Simulation summary

DFT-r2SCAN run on Σ13 (510)/[001] symmetric tilt boundary in a bcc iron bicrystal (remark: r2SCAN probably overstates its magnetism) finished: nearest-neighbor Fe-Fe distance = 2.35 angstrom